YAu₄ (space group I4/mmm, tetragonal); PBEsol; crystal density 14.79 g/cc; mean nearest-neighbour (NN) spacing 2.737 Å; lattice parameter a 6.559 Å; cell length c 4.578 Å; average distance from the Y site to its 8 nearest neighbors 3.003 Å